First-principles data

At the HSE06 level, a neutral vacant Pd site (Va_{Pd}) in Ca2Pd3Ga (R-3m) (relative to the pure elements, supercell of 24 atoms) (remark: doubtful: it includes the strain energy of another functional's geometry) shows a defect formation enthalpy ΔH_f of 2.26 eV. At the PET-OMat-S (machine-learned potential) level, a neutral Mg vacancy (site 3 of 3) in Mg5Pt3 (P-1) (32-atom cell, Pt-rich) shows a defect formation enthalpy ΔH_f of 0.93 eV. According to HSE06, a neutral Ni-on-Sc antisite (Ni_{Sc}) in Heusler ScNi2Ga (relative to the pure elements, supercell of 32 atoms) (remark: doubtful: it includes the strain energy of another functional's geometry) has a defect formation enthalpy ΔH_f of 1.81 eV. At the MS-B86bl level, a neutral Pd-on-Y antisite (Pd_{Y}) in Y2Pd2Ga3 (C2/m) (relative to the pure elements, supercell of 28 atoms) (remark: doubtful: it includes the strain energy of another functional's geometry) shows a defect formation enthalpy ΔH_f of 1.38 eV. According to PBEsol, a neutral vacant Ba site (Va_{Ba}) (next to 9 Ba, 1 In and 3 Mg) in Ba6Mg2In (Fmmm) (relative to the pure elements, supercell of 27 atoms) has a defect formation enthalpy ΔH_f of 1.48 eV. At the vdW-DF2 level, the neutral Cs self-interstitial (Cs_{i}) in Cs2SeCl6 (Fm-3m) (relative to the pure elements, supercell of 36 atoms) (remark: doubtful: it includes the strain energy of another functional's geometry) shows a defect formation enthalpy ΔH_f of -0.18 eV. According to optB86b-vdW, a neutral vacant Sc site (Va_{Sc}) (site 4 of 4) in YSc4AlN6 (Cm) (relative to the pure elements, supercell of 24 atoms) (remark: doubtful: it includes the strain energy of another functional's geometry) has a defect formation enthalpy ΔH_f of 9.94 eV. At the r²SCAN level, a neutral V vacancy in VSbO5 (C2/c) (28-atom cell, from the pure elements) shows a defect formation enthalpy ΔH_f of 13.70 eV. At the r2SCAN+rVV10 level, neutral N in an interstitial position (N_{i}) in Li2IrSi3 (P63/mmc) (relative to the pure elements, supercell of 36 atoms) shows a defect formation enthalpy ΔH_f of 0.26 eV. At the MACE-MPA-0 (machine-learned potential) level, a neutral vacant N site (Va_{N}) (next to 1 Mg and 3 Sc) in MgSc6SnN8 (P-42m) (relative to the pure elements, supercell of 32 atoms) shows a defect formation enthalpy ΔH_f of 3.74 eV. According to MACE-MPA-0 (machine-learned potential), a neutral vacant B site (Va_{B}) in InAl2BP4 (R3m) (relative to the pure elements, supercell of 32 atoms) has a defect formation enthalpy ΔH_f of -0.36 eV. According to SevenNet-l3i5 (machine-learned potential), a neutral vacant Ga site (Va_{Ga}) in In2GaP3 (Pmn21) (relative to the pure elements, supercell of 24 atoms) has a defect formation enthalpy ΔH_f of 3.00 eV.